1. SnPaSb in P4/nmm: r2SCAN+rVV10 net magnetic moment 0.00 μB/atom
2. Fe₃Na₅O₈ in P1̄: r2SCAN+U net magnetic moment 0.00 μB/atom
3. NaSiBO₄ in P6₃: DD-r2SCANH computed band gap 9.89 eV
4. Fe₂ClF₅ in I4₁md: r2SCAN+U net magnetic moment 0.00 μB/atom